DFT (r2SCAN) gives Ir_i in α-quartz silicon dioxide [P3221, no. 154] (net spin 1 μB at charge +2 and 2 μB at charge +1, in a metastable form at charge +1) a mass-weighted displacement ΔQ between the charge states (+2/+1) of 6.77 amu^½ Å and a largest displacement of an atom between the charge states (+2/+1) of 0.48 Å.

DD-r2SCAN predicts that V_Si in beta-silicon nitride [P63/m, no. 176] (net spin 0 μB at charge -2 and 1 μB at charge -3) has a mass-weighted displacement ΔQ between the charge states (-2/-3) of 4.10 amu^½ Å and a largest displacement of an atom between the charge states (-2/-3) of 0.90 Å.

hybrid DFT (HSE06) gives Pt_i in 4H-silicon carbide (net spin 0 μB at charge +2 and 1 μB at charge +1) a mass-weighted displacement ΔQ between the charge states (+2/+1) of 3.16 amu^½ Å and a largest displacement of an atom between the charge states (+2/+1) of 0.39 Å.

DD-r2SCAN predicts that Pb_Hf in monoclinic hafnia (net spin 1 μB at charge +1 and 0 μB at charge 0) has a mass-weighted displacement ΔQ between the charge states (+1/0) of 3.35 amu^½ Å and a largest displacement of an atom between the charge states (+1/0) of 0.15 Å.

DFT (r2SCAN) gives Cu_Hf in HZO [Pc, no. 7] (net spin 4 μB at charge +1 and 3 μB at charge 0) (remark: one charge is never the lowest (negative U); the same atoms are lower as another defect; the spin is unsure; one charge would lose its carrier to a band) a mass-weighted displacement ΔQ between the charge states (+1/0) of 2.07 amu^½ Å and a largest displacement of an atom between the charge states (+1/0) of 0.11 Å.

HISS predicts that Ir_Ge in diamond-cubic germanium [Fd-3m, no. 227] (net spin 1 μB at charge 0 and 0 μB at charge -1) (remark: the spin is unsure) has a mass-weighted displacement ΔQ between the charge states (0/-1) of 3.64 amu^½ Å and a largest displacement of an atom between the charge states (0/-1) of 0.15 Å.

hybrid DFT (HSE06) predicts that the Na_i–Pt_Si pair in diamond cubic silicon (net spin 1 μB at charge +2 and 0 μB at charge +1) (remark: the spin is unsure; the pair isn't bound at some charges; one charge would lose its carrier to a band) has a mass-weighted displacement ΔQ between the charge states (+2/+1) of 2.34 amu^½ Å and a largest displacement of an atom between the charge states (+2/+1) of 0.15 Å.

hybrid DFT (HSE06) predicts that V_N in wurtzite gallium(III) nitride [P63mc, no. 186] (net spin 0 μB at charge +1 and 1 μB at charge 0) has a mass-weighted displacement ΔQ between the charge states (+1/0) of 2.92 amu^½ Å and a largest displacement of an atom between the charge states (+1/0) of 0.16 Å.